According to DFT (r2SCAN), HfSb2 (hafnium diantimonide) in P4/nmm, tetragonal has an interband ε2 (3 eV) of 18 and an interband ε2 (5 eV) of 11.
According to DFT (r2SCAN), Ba2PtZn3Ge4 in P-4m2, tetragonal has an interband ε2 (3 eV) of 11 and an interband ε2 (5 eV) of 7.6.